DFT results

Crystal  Symmetry  System  Functional  Surface energy [J/m²]
Cs2BaI4  C2/m, monoclinic  (0 1 0) face, film thickness 10.1 Å  PET-MAD-S 1.6 (machine-learned potential)  0.2